DFT results

compound & space group & functional & result \\
\hline
thallium(I) hexanitrocobaltate(III) (Tl3Co(NO2)6) & Fm-3, no. 202 & r2SCAN+U & 2p-projected electron count per N site in the occupied bands 2.5; centroid of the occupied N 2p PDOS (E_VBM = 0) -7.98 eV; 2p-projected electron count per O site in the occupied bands 4.4; centroid of the occupied O 2p PDOS (E_VBM = 0) -4.52 eV \\
Nb2Co3Ir3 & Pm, no. 6 & r2SCAN meta-GGA & 4d-projected electron count per Nb site in the occupied bands 4.3; EF-referenced center of mass of the occupied Nb 4d partial DOS -3.22 eV; 3d-projected electron count per Co site in the occupied bands 7.7; EF-referenced center of mass of the occupied Co 3d partial DOS -2.33 eV; 5d-projected electron count per Ir site in the occupied bands 7.9; EF-referenced center of mass of the occupied Ir 5d partial DOS -3.61 eV \\
AgPS & Pnma & r2SCAN meta-GGA & 4d-projected electron count per Ag site in the occupied bands 9.8; centroid of the occupied Ag 4d PDOS (E_VBM = 0) -4.27 eV; 3p-projected electron count per P site in the occupied bands 3.2; 3p-projected electron count per S site in the occupied bands 4.7; centroid of the occupied S 3p PDOS (E_VBM = 0) -3.89 eV \\
Hf2AuAl3 & R-3m, no. 166 & r2SCAN meta-GGA & 5d-projected electron count per Hf site in the occupied bands 3.2; EF-referenced center of mass of the occupied Hf 5d partial DOS -1.82 eV; 5d-projected electron count per Au site in the occupied bands 9.5; EF-referenced center of mass of the occupied Au 5d partial DOS -6.06 eV; 3p-projected electron count per Al site in the occupied bands 2.4; EF-referenced center of mass of the occupied Al 3p partial DOS -3.76 eV \\
KAu(SO4)2 & C2/c & r2SCAN meta-GGA & 2p-projected electron count per O site in the occupied bands 4.8; centroid of the occupied O 2p PDOS (E_VBM = 0) -3.20 eV \\
tribarium silicate (Ba3SiO5) & I4/mcm, no. 140 & r2SCAN meta-GGA & 5p-projected electron count per Ba site in the occupied bands 5.9; centroid of the occupied Ba 5p PDOS (E_VBM = 0) -11.37 eV; 3p-projected electron count per Si site in the occupied bands 0.9; centroid of the occupied Si 3p PDOS (E_VBM = 0) -4.29 eV; 2p-projected electron count per O site in the occupied bands 5.3; centroid of the occupied O 2p PDOS (E_VBM = 0) -2.41 eV \\
SrIrGe2Si & I4mm, no. 107 & r2SCAN meta-GGA & 3p-projected electron count per Si site in the occupied bands 2.8; EF-referenced center of mass of the occupied Si 3p partial DOS -3.32 eV \\
Sn8Sb4Te3 & C2/m, no. 12 & r2SCAN+rVV10 & 5s-projected electron count per Sn site in the occupied bands 1.8; EF-referenced center of mass of the occupied Sn 5s partial DOS -6.62 eV; 5p-projected electron count per Sn site in the occupied bands 2.2; EF-referenced center of mass of the occupied Sn 5p partial DOS -3.45 eV; 5s-projected electron count per Sb site in the occupied bands 1.6; EF-referenced center of mass of the occupied Sb 5s partial DOS -9.33 eV \\